Computed values

## Si-terminated TaSi2(10-12) with one Ta atom 0.8 Å below the surface replaced by C, C relaxes off the site
RPBE on rescaled rev-vdW-DF2 geometries results
remark: the same calculation in rev-vdW-DF2 missed its lab check on pure metals; metastable, as a structure with a displaced host atom lies over 1 eV lower
substitutional incorporation energy (C supplied by gaseous CH4 minus 2 H2, displaced Ta going to crystalline Ta): 5.35 eV

## O-vacancy defect in amorphous Ga2O3, mean over sites
DD-PBE0 results
remark: a learned potential made the glass; not checked against measurements; in r2SCAN it would probably ionise first at most sites; a larger cell would probably lower r2SCAN's barrier at most sites
lowest one-hop vacancy diffusion barrier, q = 0: 2.07 eV

## pristine bixbyite-type In2O3(111), surface In atom (bonded to 5 O, and to O of the adsorbate; 1.3 Å below the adsorbate-free surface's top heavy atom; one of 2 alike) beside the adsorbed product of the step MoO2Cl2 → MoO2Cl* + Cl*, coverage 0.56 per nm²
PBEsol ΔSCF on r2SCAN+rVV10 geometries results
remark: its lab check passed, but had no case like this; the product may have lower forms
In 3d5/2 CLS relative to the substrate component: 0.08 eV

## tetragonal rutile SnO2, point defect H_i, charge +1, no free-carrier scattering, 1e20 defects/cm³, averaged over directions
HSE06 (partly with r2SCAN force constants) + T-matrix and Boltzmann transport results
remark: the same calculation in r2SCAN missed its lab check on dopants that give free carriers; the defect's scattering is probably a little low
lattice thermal conductivity (LTC) at T = 200 K: 68.1 W/m·K
lattice thermal conductivity (LTC) at T = 400 K: 30.9 W/m·K
lattice thermal conductivity (LTC) at T = 600 K: 19.9 W/m·K